Computed values

GeO (Pmn2$_1$) by r2SCAN+rVV10 → first-neighbor distance r(Ge–O) 1.92 Å
Cd$_2$SiF$_8$ (C2/m) by r2SCAN → conduction-band density-of-states effective mass 0.53 m_e, 300 K effective density of conduction-band states N$_C$ 9.6e+18 cm^-3, energy distance from the lowest conduction band to the next 2.85 eV, valence-band hole effective mass 3.0 m_e, hole density-of-states effective mass 17 m_e, effective density of states for holes at T = 300 K 1.7e+21 cm^-3
Li$_2$NiP$_4$O$_{12}$ (Cc) by r2SCAN+U → formation energy -2.38 eV/atom
RbCr5Te8 (C2/m) by r2SCAN+rVV10 → shear modulus μ 21.6 GPa, tensile modulus 54.8 GPa, Poisson ratio (ν) 0.27, theoretical density 5.97 g/cm³, B 39.0 GPa, A^U 0.33
BaPd$_4$In$_2$Sn (R$\bar{3}$m) by r2SCAN → unscreened free-carrier plasma energy ħω_p 5.08 eV, minimum Drude plasma frequency over polarization directions 3.28 eV, energy of the lowest plasmon mode 10.84 eV, plasmonic figure of merit −ε′/ε″ at 633 nm 0.70, opaque-surface solar absorptance α$_{sol}$ 35 %, luminous transmittance T$_{lum}$ for a 10 nm thin film 42 %
Co2FeV3(PO4)6 (P1) by r2SCAN+U → effective density of states for holes at T = 300 K 4.7e+20 cm^-3, separation of the two highest valence bands in the VBM spin channel 0.12 eV, energy distance to the opposite-spin VBM 1.58 eV
BaTa(BF$_4$)F$_6$ (P2/c) by r2SCAN → energy above the convex hull 0.0 meV atom⁻¹, atomisation energy per atom 5.55 eV/atom, theoretical density 4.12 g/cm³, formation enthalpy with spin-orbit coupling -3.625 eV/atom
TbNi2Ge2 (I4/mmm) by r2SCAN → 5d-projected electron count per Tb site in the occupied bands 2.2, occupied Tb 5d band centre relative to E$_F$ -2.80 eV, 3d-projected electron count per Ni site in the occupied bands 8.9, occupied Ni 3d band centre relative to E$_F$ -2.07 eV, 4s-projected electron count per Ge site in the occupied bands 1.4, occupied Ge 4s band centre relative to E$_F$ -9.39 eV
MnTi$_3$S$_8$ (R$\bar{3}$m) by r2SCAN+rVV10 → Mn-3d N(E$_F$) per eV per Mn atom 0.031, Ti-3d N(E$_F$) per eV per Ti atom 0.037, S-3p N(E$_F$) per eV per S atom 0.012
Sr2Ag12Ga5 (R-3m) by r2SCAN → ω$_p$ 3.98 eV, root mean square (RMS) electron velocity on the Fermi surface 6.51 ×10⁵ m/s, resistivity–mean free path product (ρλ) 21.8 ×10⁻¹⁶ Ω m², smallest principal plasma frequency 3.85 eV, maximum plasma frequency 4.24 eV, product of resistivity and electron mean free path along the most favourable axis 20.2 ×10⁻¹⁶ Ω m²
AgNpO2(SeO3) (P-1) by r2SCAN+U → width of the fully spin-polarized energy window below the VBM 0.12 eV, CBM offset between the two spin channels 0.37 eV
Nb$_3$GaN (Cmcm) by r2SCAN → elastic constant C$_{11}$ 326 GPa, elastic constant C$_{12}$ 182 GPa, elastic constant C$_{13}$ 162 GPa, elastic constant C$_{22}$ 297 GPa, elastic constant C$_{23}$ 138 GPa, elastic constant C$_{33}$ 401 GPa
PbYAgF6 (P-31c) by r2SCAN → first-neighbor distance r(Y–F) 2.18 Å, first-neighbor distance r(Ag–F) 2.46 Å, first-neighbor distance r(Pb–F) 2.47 Å
Ac$_2$ONBr (I$\bar{4}$m2) by r2SCAN+rVV10 → splitting of the top two valence bands 1.13 eV
Sc$_3$Pt$_3$CuGe$_2$ (P$\bar{6}$2m) by r2SCAN → elastic constant C$_{11}$ 261 GPa, elastic constant C$_{12}$ 114 GPa, elastic constant C$_{13}$ 108 GPa, elastic constant C$_{33}$ 218 GPa, elastic constant C$_{44}$ 68.3 GPa
SrBi$_2$F$_{11}$ (Ibam) by r2SCAN → mean Bader atomic volume of strontium 16.5 Å³, mean Bader atomic volume of bismuth 12.7 Å³, mean Bader atomic volume of fluorine 15.8 Å³